DFT results

Within DD-PBE0 on HSE06 geometries, Li on Ga's site next to O on N's site in wurtzite GaN (space group P63mc) (charge +1, spin 1, about C1 symmetry, nucleus: Ga with 4 N at 1.93 to 1.95 Å, 1.95 Å from the atom with the most spin, the highest in isotropic coupling's size of 3 such) (remark: the isotropic part lacks core polarization) is found to have an isotropic ⁶⁹Ga hyperfine coupling a of -53.4 MHz and an axial ⁶⁹Ga hyperfine coupling b (A∥ = a + 2b) of 1.61 MHz.

Li on Ga's site next to N on O's site in β-Ga2O3 (space group C2/m) (charge +2, spin 1/2, on the Ga site with 4 O at a mean 1.84 Å and the O site with 3 Ga at a mean 1.87 Å, about C1 symmetry, nucleus: Ga with 6 O at 1.91 to 2.17 Å, 3.03 Å from the atom with the most spin) was studied in PBEsol on HSE06 geometries (remark: the isotropic part lacks core polarization), where its isotropic ⁶⁹Ga hyperfine coupling a equals 72.2 MHz and its axial ⁶⁹Ga hyperfine coupling b (A∥ = a + 2b) equals 5.00 MHz.

A substitutional Ru impurity at the Ga site in zinc-blende GaP (charge -1, spin 1, about C3v symmetry, nucleus: Ga with 4 P at 2.37 to 2.38 Å, 3.84 Å from the atom with the most spin, mean of 3 alike) was studied in DD-PBE0 on HSE06 geometries (remark: the ground state is unsure; the isotropic part lacks core polarization), where its isotropic ⁶⁹Ga hyperfine coupling a equals 63.7 MHz and its axial ⁶⁹Ga hyperfine coupling b (A∥ = a + 2b) equals 2.15 MHz.